{"formula": "TaAu2", "sg": "I4/mmm, no. 139", "xc": "HISS", "remark": "without LO-TO splitting", "top optical phonon [cm-1]": 153}
{"formula": "B1 cadmium sulfide", "case": "under biaxial strain of +2% in the (001) plane, other dimensions fixed", "xc": "AM05", "energy relative to the unstrained cell [meV/atom]": 8.943, "mean in-plane stress, positive in tension [GPa]": 3.368}
{"formula": "tetragonal silicon disulfide", "sg": "I-42d, no. 122", "case": "[110], [001] shear strain component = +2.25%", "xc": "SCAN+rVV10", "energy relative to the unstrained cell [meV/atom]": 1.465, "shear stress [GPa]": 0.865}
{"formula": "Ca2Cd3ZnO6", "sg": "C2", "xc": "DFT (r2SCAN)", "volume [Å³/atom]": 19.4}